Simulation summary

YNi2Ga5 [Immm], (103) surface, no spin | r²SCAN | vacuum work function: 4.32 eV
TbMn$_2$Ge$_2$ [I4/mmm, no. 139], (112) slab | r²SCAN | vacuum work function: 4.20 eV
Fe$_3$Ga$_4$ [C2/m, no. 12], (11$\bar{1}$) slab | r²SCAN | vacuum work function: 4.10 eV
TiMoTc$_2$ [Fm$\bar{3}$m, no. 225], (110) slab | r²SCAN | vacuum work function: 4.61 eV